DFT (r2SCAN) run on tetragonal Sn₂GeSi (space group I4̄2d, tetragonal), point defect Si(Ge)×, 32-atom cell finished: mean radial displacement of the defect's first coordination shell (positive outward) = -0.030 angstrom, displacement d_max of the most displaced host atom = 0.030 angstrom
DFT (r2SCAN) run on orthorhombic Ga₃AlPAs₃ (space group Pmm2, orthorhombic), point defect P(Al)×, 32-atom cell finished: mean radial displacement of the defect's first coordination shell (positive outward) = 0.061 angstrom, displacement d_max of the most displaced host atom = 0.166 angstrom
DFT (r2SCAN) run on La2Y3LuO9 (space group P3m1), neutral O vacancy (site 5 of 9), 45-atom cell finished: mean radial displacement of the defect's first coordination shell (positive outward) = -0.003 angstrom, displacement d_max of the most displaced host atom = 0.060 angstrom
DFT (r2SCAN) run on V2AlN (space group P63/mmc), neutral Al-on-V antisite, 32-atom cell finished: mean radial displacement of the defect's first coordination shell (positive outward) = -0.034 angstrom, displacement d_max of the most displaced host atom = 0.041 angstrom